{"compound": "tetragonal Mg2AgAlPo4", "space_group": "I-42m", "method": "DFT (r2SCAN)", "density [g/cm³]": 5.98, "energy above competing phases [meV/atom]": 17, "cohesive energy [eV/atom]": 2.80}